Simulation summary

Crystal & Space group & Functional & Result & observed \\
\hline
chalcopyrite-type CuPN$_{2}$ & - & r2SCAN+rVV10 & ρ$_{calc}$ 5.35 g/cc; ΔE vs. competing phases -14 meV atom⁻¹; E$_{coh}$ 4.64 eV atom⁻¹ & - \\
Ba$_{4}$Ag$_{3}$Si$_{20}$ & #161 & r2SCAN & ρ$_{calc}$ 4.13 g/cc; ΔE vs. competing phases 39 meV atom⁻¹; E$_{coh}$ 4.27 eV atom⁻¹; density of states at the Fermi level 0.28 per eV per atom & - \\
HfZr2O6 & P42/nmc & r2SCAN & ρ$_{calc}$ 7.51 g/cc; ΔE vs. competing phases 34 meV atom⁻¹; E$_{coh}$ 7.59 eV atom⁻¹ & - \\
Li$_{2}$CaMgAl$_{2}$N$_{4}$ & #1 & r2SCAN & ρ$_{calc}$ 2.87 g/cc; ΔE vs. competing phases 63 meV atom⁻¹; E$_{coh}$ 4.45 eV atom⁻¹ & - \\
TlSc$_{5}$O$_{8}$ & #12 & r2SCAN & ρ$_{calc}$ 4.83 g/cc; ΔE vs. competing phases 119 meV atom⁻¹; E$_{coh}$ 6.61 eV atom⁻¹ & - \\
Ta$_{9}$Pt$_{2}$C$_{8}$ & #166 & r2SCAN & ρ$_{calc}$ 15.35 g/cc; ΔE vs. competing phases 55 meV atom⁻¹; E$_{coh}$ 8.19 eV atom⁻¹; density of states at the Fermi level 0.40 per eV per atom & - \\
Zr$_{8}$Sn$_{2}$N$_{7}$ & #164 & r2SCAN+rVV10 & ρ$_{calc}$ 7.29 g/cc; E$_{coh}$ 6.88 eV atom⁻¹; density of states at the Fermi level 0.342 per eV per atom & - \\
PbCd$_{2}$S$_{3}$ & #31 & r2SCAN+rVV10 & ρ$_{calc}$ 5.59 g/cc; ΔE vs. competing phases 43 meV atom⁻¹; E$_{coh}$ 3.20 eV atom⁻¹ & - \\
OsSb$_{2}$Se & #14 & PBEsol & ρ$_{calc}$ 9.10 g/cc; ΔE vs. competing phases 49 meV atom⁻¹; density of states at the Fermi level 0.01 per eV per atom & - \\
Y$_{3}$Sb$_{5}$O$_{12}$ & #217 & r2SCAN & ρ$_{calc}$ 5.65 g/cc; ΔE vs. competing phases -42 meV atom⁻¹; E$_{coh}$ 5.37 eV atom⁻¹ & - \\
TmTe$_{2}$ & #58 & r2SCAN & ρ$_{calc}$ 6.87 g/cc; ΔE vs. competing phases 51 meV atom⁻¹ & - \\
SrSc$_{34}$O$_{5}$N$_{30}$ & #87 & r2SCAN & ρ$_{calc}$ 4.38 g/cc; ΔE vs. competing phases 31 meV atom⁻¹; E$_{coh}$ 6.57 eV atom⁻¹; density of states at the Fermi level 0.11 per eV per atom & - \\
perovskite potassium magnesium fluoride & #221 & r2SCAN+rVV10 & ρ$_{calc}$ 3.23 g/cc; E$_{coh}$ 4.70 eV atom⁻¹ & density 3.15 g/cm³ (perovskite) \\
orthorhombic lithium magnesium nitride & - & optB86b-vdW & ρ$_{calc}$ 2.40 g/cc & LiMgN (antifluorite type): density 2.41 g/cm³ \\
Zr19N20 & R-3m & r2SCAN & ρ$_{calc}$ 7.05 g/cc; ΔE vs. competing phases 58 meV atom⁻¹; E$_{coh}$ 7.10 eV atom⁻¹; density of states at the Fermi level 0.18 per eV per atom & - \\
NaCa$_{3}$Mn$_{8}$O$_{16}$ & #6 & r2SCAN+U & ρ$_{calc}$ 4.66 g/cc; ΔE vs. competing phases 44 meV atom⁻¹ & - \\
OsPt2Sb2As2Te2 & Pbca & r2SCAN+rVV10 & ρ$_{calc}$ 10.81 g/cc; ΔE vs. competing phases 61 meV atom⁻¹; E$_{coh}$ 4.52 eV atom⁻¹ & - \\
LaOI (lanthanum oxyiodide) & #139 & r2SCAN & ρ$_{calc}$ 5.01 g/cc; ΔE vs. competing phases 9 meV atom⁻¹; E$_{coh}$ 5.74 eV atom⁻¹ & - \\
Ba$_{4}$Sc$_{8}$Ru$_{3}$RhSb$_{4}$ & #65 & r2SCAN+rVV10 & ρ$_{calc}$ 5.75 g/cc; ΔE vs. competing phases -2 meV atom⁻¹; E$_{coh}$ 4.92 eV atom⁻¹; density of states at the Fermi level 0.33 per eV per atom & - \\
KLi$_{2}$AgP$_{2}$O$_{7}$ & #20 & r2SCAN+rVV10 & ρ$_{calc}$ 3.43 g/cc; ΔE vs. competing phases 23 meV atom⁻¹; E$_{coh}$ 4.90 eV atom⁻¹ & - \\
CdIr2Se4 & Fd-3m & r2SCAN & ρ$_{calc}$ 8.75 g/cc; ΔE vs. competing phases 11 meV atom⁻¹; E$_{coh}$ 4.11 eV atom⁻¹ & - \\
Al$_{3}$SbTe$_{6}$ & #163 & r2SCAN+rVV10 & ρ$_{calc}$ 3.83 g/cc; E$_{coh}$ 3.29 eV atom⁻¹ & - \\
Sc$_{3}$Ru$_{2}$GaGe$_{2}$ & #63 & r2SCAN & ρ$_{calc}$ 6.40 g/cc; ΔE vs. competing phases 107 meV atom⁻¹; E$_{coh}$ 5.12 eV atom⁻¹; density of states at the Fermi level 0.51 per eV per atom & - \\
KSr$_{3}$Ir$_{2}$Ta$_{2}$O$_{12}$ & #201 & r2SCAN & ρ$_{calc}$ 8.20 g/cc; ΔE vs. competing phases 11 meV atom⁻¹; E$_{coh}$ 6.06 eV atom⁻¹; density of states at the Fermi level 0.27 per eV per atom & - \\
LaSi$_{2}$ (lanthanum disilicide) & #131 & r2SCAN & ρ$_{calc}$ 4.95 g/cc; ΔE vs. competing phases 16 meV atom⁻¹; E$_{coh}$ 5.11 eV atom⁻¹; density of states at the Fermi level 0.48 per eV per atom & LaSi2 (tetragonal, ThSi2 type, I41/amd): density 5 g/cm³ \\
C$_{5}$H$_{6}$O$_{2}$N$_{2}$ & #72 & r2SCAN+rVV10 & ρ$_{calc}$ 1.63 g/cc; ΔE vs. competing phases 155 meV atom⁻¹; E$_{coh}$ 4.90 eV atom⁻¹ & - \\
CuBS$_{2}$ & #29 & r2SCAN & ρ$_{calc}$ 4.08 g/cc; ΔE vs. competing phases -12 meV atom⁻¹; E$_{coh}$ 4.44 eV atom⁻¹ & - \\
SnV$_{2}$O$_{7}$ & #205 & r2SCAN & ρ$_{calc}$ 3.27 g/cc; ΔE vs. competing phases -2 meV atom⁻¹; E$_{coh}$ 5.54 eV atom⁻¹ & - \\
LuHf$_{2}$Pt$_{3}$Sn$_{2}$Bi & #44 & r2SCAN & ρ$_{calc}$ 12.99 g/cc; E$_{coh}$ 5.83 eV atom⁻¹ & - \\
W9Si18N36F & P3m1 & r2SCAN & ρ$_{calc}$ 5.82 g/cc; E$_{coh}$ 6.27 eV atom⁻¹; density of states at the Fermi level 0.055 per eV per atom & - \\
LiSrAs & #194 & r2SCAN+rVV10 & ρ$_{calc}$ 4.00 g/cc; ΔE vs. competing phases -68 meV atom⁻¹; E$_{coh}$ 3.42 eV atom⁻¹ & - \\
AgSc$_{2}$Te$_{3}$ & #12 & r2SCAN & ρ$_{calc}$ 6.08 g/cc; ΔE vs. competing phases 197 meV atom⁻¹; E$_{coh}$ 3.95 eV atom⁻¹; density of states at the Fermi level 0.64 per eV per atom & - \\